Simulation summary

Formula; Symmetry; Case; Theory; Remark; Result
4H-silicon carbide; #186; substitutional arsenic impurity at the silicon site complexed with a substitutional vanadium impurity at the silicon site, 4H polytype, charge +1, spin 1/2, on the hexagonal site of Si and the quasi-cubic site of Si, about Cs symmetry, nucleus: V with 4 C at 1.94 to 2.02 Å, part of the defect and with the most spin; DD-PBE0 on HSE06 geometries; not checked against measurements; quadrupole coupling eQVzz/h of ⁵¹V 6.90 MHz
entrance-channel complex of the gas-phase IrCl3 + N2H4 → Ir(NH2NH)Cl2 + HCl protolysis; -; triplet; ωB97X-D3(BJ); -; "H-Cl distance (bond that the reaction forms) 2.83 Å; H-Cl Mayer bond order (bond that the reaction forms) 0.00"
amorphous indium gallium oxide with an atomic In:Ga ratio of 1:2; -; "O atom (bonded to 1 In and 2 Ga; 3.49 Å from the defect) at an O vacancy (charge 0; the missing O was bonded to 2 In and 2 Ga; nearest metals In at 1.8 Å, Ga at 2.1 Å, Ga at 2.1 Å, In at 2.6 Å and Ga at 3.3 Å)"; HSE06 on r2SCAN geometries; "such values missed their lab check; a learned potential made the glass"; quadrupole coupling C_Q of ¹⁷O 4.79 MHz
the reaction cyclo[C(CHC)CCHCHCH]* → cyclo[CCCHCHCH]* + CHC* on Al-terminated Ni2Al3(10-11); -; -; harmonic transition-state theory on r2SCAN+rVV10//rev-vdW-DF2; the same calculation in rev-vdW-DF2 missed its lab check on barriers; "log10 of the forward rate constant in s⁻¹ (200 °C) -3.6; log10 of the forward rate constant in s⁻¹ (300 °C) -0.7; log10 of the forward rate constant in s⁻¹ (400 °C) 1.3; log10 of the backward rate constant in s⁻¹ (300 °C, per site at unit coverages) -1.3"
B4 zinc(II) oxide; -; silver–nitrogen complex (Ag_Zn–N_O), charge +1, spin 1/2, about Cs symmetry, nucleus: Ag with 1 N at 2.12 Å, 2 O at 2.32 to 2.33 Å and 1 Zn at 2.71 Å, part of the defect, 2.12 Å from the atom with the most spin; PBEsol on HSE06 geometries; "transition-metal guests' couplings missed their lab check; this charge is never the stable one; the ground state is unsure; the orbital term is left out, and may be large"; axial ¹⁰⁷Ag hyperfine coupling b (A∥ = a + 2b) 5.24 MHz
amorphous indium gallium zinc oxide with an atomic ratio of In:Ga:Zn = 5:1:6; -; "O atom (bonded to 1 In and 3 Zn; 3.09 Å from the defect) at an O vacancy (charge 0; the missing O was bonded to 1 In, 1 Ga and 2 Zn; nearest metals Ga at 1.4 Å, Zn at 1.6 Å, Zn at 1.7 Å, In at 2.7 Å and Zn at 3.3 Å)"; HSE06 on r2SCAN geometries; "such values missed their lab check; a learned potential made the glass"; quadrupole coupling C_Q of ¹⁷O -1.75 MHz
reaction Ru(dmbd)(CO)3* → Ru(CO)3* + dmbd* on Ru(10-15) precovered with 1.2 dmbd per nm²; -; 1.69 nm² cell, dmbd: 2,3-dimethylbutadiene; harmonic transition-state theory on optB88-vdW//rev-vdW-DF2; "the same calculation in rev-vdW-DF2 missed its lab check on clean surfaces' barriers; may be too fast, as any rise to the separated fragments isn't counted"; log10 of the reaction probability per collision from the gas (300 °C, if the layer doesn't block it) 0.0
vanadium mononitride; #187; manganese diffusion by exchange with a vacancy, on N's site, paired with a vacancy of N; r²SCAN; -; "Bader charge of Mn (at the transition state) -0.52 e; magnetic moment of Mn (at the transition state) 0.12 μB; relaxation volume (at the transition state) 11.8 Å³; shortest Mn-N distance (at the transition state) 2.00 Å; shortest Mn-V distance (at the transition state) 2.07 Å"
α-quartz silicon dioxide; #154; sulfur–lithium complex (S_O–Li_i), net spin 0 μB at charge +1 and 1 μB at charge 0; HISS; "one charge is never the lowest (negative U); the pair isn't bound at some charges; one vibration describes it poorly; such values missed their lab check"; "Huang Rhys factor (charge +1, from the geometry of charge 0) 97; effective phonon energy (charge +1, along the +1/0 configuration coordinate) 49 meV; effective phonon energy (charge 0, along the +1/0 configuration coordinate) 36 meV; emission width at 0 K (hole capture at charge 0) 0.64 eV"
SiH3N(CH3)2 adsorbed on Si-terminated Mo3Si(110) precovered with 5.9 I per nm²; -; 1.35 nm² cell; RPBE//rev-vdW-DF2; "the same calculation in rev-vdW-DF2 missed its lab check on clean surfaces; it binds differently on the clean surface"; change in adsorption energy from the clean surface (positive if weaker) 1.26 eV
zinc telluride; #216; substitutional tin impurity at the zinc site (Sn_Zn), neutral, Sn relaxed off the site, like an interstitial beside a vacancy; PBEsol (partly with r2SCAN force constants) + T-matrix; not checked against measurements; lowest resonant phonon-scattering frequency (sharp or broad, from the scattering phase shifts) 1.3 THz
rearranged form of fluorinated β-Ga2O3(010), with terminal F and bridging F; -; recoil ejection of GaF from the surface, kick along the outward normal to the group GaF as a whole with ligands that it shared with its neighbours, which has 2 Ga-O, 3 Ga-F and 1 F-Ga bonds to the surface and whose Ga lies 1.57 Å below the highest atom, 1.37 nm² cell at 0 K, one trajectory after a recoil of 14.49 eV, the departing fragment being the kicked atoms with any ligands that hung on them, less any that have broken away; r2SCAN molecular dynamics; -; "rise of the departing fragment (at 112.87 fs) 3.52 Å; rise of the departing fragment (at 143.93 fs) 4.04 Å; rise of the departing fragment (at 164.51 fs) 4.54 Å; rise of the departing fragment (at 185.03 fs) 5.03 Å; rise of the departing fragment (at 211.72 fs) 5.52 Å"
hydroxylated (0001) surface of hexagonal La2O3 with 10.0 OH groups per nm²; -; "surface O atom (bonded to 3 La, and to Ti of the adsorbate; 1.0 Å below the adsorbate-free surface's top heavy atom) beside the adsorbed product of the step O-H* + TiCl4 → O-TiCl3* + HCl, coverage 0.83 per nm²"; r2SCAN ΔSCF on r2SCAN+rVV10 geometries; "its lab check passed, but had no case like this; one of several forms of this termination; the surface is metastable, as it has a lower form; the product may have lower forms; a little less sure, as it converged slowly"; core-level O 1s binding energy (from the vacuum level of the adsorbate-free surface, calibrated to one measured line) 533.53 eV
gaseous Ta(tBu)Cl4; -; name: (tert-butyl)tetrachlorotantalum; binary-encounter-Bethe (BEB) theory on G0W0 levels//ωB97X-D3(BJ); not checked against measurements; "peak total electron-impact ionization cross section 29.9 Å²; electron energy at the peak of the ionization cross section 70 eV"
amorphous indium zinc oxide with an atomic In:Zn ratio of 2:1; -; "O atom (bonded to 3 In and 1 Zn; 3.05 Å from the defect) at an O vacancy holding one H (charge -1; as H on metal; the missing O was bonded to 3 In; nearest metals In at 1.7 Å, In at 1.9 Å, In at 2.2 Å, In at 3.3 Å and In at 3.7 Å)"; HSE06 on r2SCAN geometries; "such values missed their lab check; a learned potential made the glass; it may ionize in a larger cell; metals trap two of the electrons, and in HSE06 such forms are almost never as stable as charge +1; the sign means little, as η is near 1"; quadrupole coupling C_Q of ¹⁷O 1.07 MHz
polar Pca2_1 HfO2(001) slab between the N faces of two TaN(111) electrodes shorted together; -; 8 cation planes thick, rock-salt TaN strained to fit the film, abrupt single-domain model, polarization counted from cubic fluorite; PBEsol on r2SCAN+rVV10 geometries; "not checked against measurements; an electrode reconstructed"; out-of-plane electric field in the film (negative if it opposes the polarization) 11.1 MV/cm
gaseous Ga(NCO); -; name: (isocyanato)gallium; binary-encounter-Bethe (BEB) theory on G0W0 levels//ωB97X-D3(BJ); this method missed its lab check; peak total electron-impact ionization cross section 8.05 Å²
amorphous In-Ga oxide (In:Ga = 1:5); -; "O atom (bonded to 3 Ga; 3.06 Å from the defect) at an O vacancy (charge +2; the missing O was bonded to 4 Ga; nearest metals Ga at 2.2 Å, Ga at 2.3 Å, Ga at 3.1 Å, Ga at 3.1 Å and Ga at 3.1 Å)"; r²SCAN; "not checked against measurements; a learned potential made the glass; includes a lasting rearrangement of the glass; without the cell's charged background, about 0.2 eV higher per unit of positive charge; with the core hole its sign may differ"; "initial-state O 1s binding-energy shift (relative to its element's mean in the defect-free film) 0.12 eV; initial-state O 1s binding-energy shift (relative to the same atom without the defect) 0.35 eV"
cubic zinc-blende AlN with 16.7% of the cations substituted by Sr and 16.7% by Ti; -; stress-free, one quasi-random Al32Sr8Ti8N48 cell; r2SCAN+rVV10; -; "mean Bader charge of Al 2.47 e; mean Bader charge of Ti 2.00 e; mean Bader charge of Sr 1.42 e; mean Bader charge of N -2.22 e"
orthorhombic Pca2_1 Hf0.5Zr0.5O2 with Al and Sc on 3.12% and 3.12% of the cation sites and compensating V_O on 1.56% of the O sites; -; stress-free, one quasi-random Hf15Zr15AlScO63 cell, lowest unconstrained path found for polarization reversal in 32 formula units; r²SCAN; not checked against measurements; switching barrier 33.0 meV per formula unit
C substituting for O, with H added, near the a-Al2O3/a-InGaZnO4 interface; -; 0.1 Å into the amorphous InGaZnO4 from interface 2; HISS; "one site in one model; the glass itself may hold the carrier; the passivant doesn't stay bonded at the defect; the defect moves or rebonds away from this site; includes a wider rearrangement of the stack; an unsure charge correction; its depth differs with its charge; the same calculation in HSE06 missed its lab check"; transition level above valence band of amorphous InGaZnO4 (+7/+3) 3.09 eV
ZnInGaO4; R3m; Ir on Zn's site, ordered model, charge +3, no free-carrier scattering, 1e20 defects/cm³, averaged over directions; PBEsol (partly with r2SCAN force constants) + T-matrix and Boltzmann transport; "the same calculation in r2SCAN missed its lab check on dopants that give free carriers; the defect's scattering is probably a little low; the real, disordered material conducts heat much less well"; "lattice thermal conductivity at 300 K (free paths limited by boundaries to 20 nm) 4.03 W/(m K); lattice thermal conductivity at 300 K (free paths limited by boundaries to 100 nm) 6.25 W/(m K); lattice thermal conductivity at 300 K (free paths limited by boundaries to 1000 nm) 10.2 W/(m K)"
interstitial C near the interface of SiO2 on the polar faces of 4H-SiC (model 3); -; 5.0 Å into the amorphous SiO2 from interface 2, the C face, (000-1), of 4H-SiC against SiO2, bonded to 1 O + 1 Si at charge +2, bonded to 1 O + 2 Si at charge -2; HISS; "one site in one model; one charge is only metastable; includes a wider rearrangement of the stack; the defect moves or rebonds away from this site; the same calculation in HSE06 missed its lab check"; transition level above valence band of 4H-SiC (-1/-2) 5.08 eV
amorphous indium gallium oxide with an atomic In:Ga ratio of 2:1; -; "O atom (bonded to 4 In; 2.76 Å from the defect) at an O vacancy (charge 0; the missing O was bonded to 4 In; nearest metals In at 1.7 Å, In at 1.9 Å, In at 2.3 Å, In at 2.4 Å and Ga at 3.5 Å)"; r²SCAN; "such values missed their lab check; a learned potential made the glass; it may ionize in a larger cell; the sign means little, as η is near 1"; "quadrupole coupling C_Q of ¹⁷O -3.36 MHz; field-gradient asymmetry η 0.93"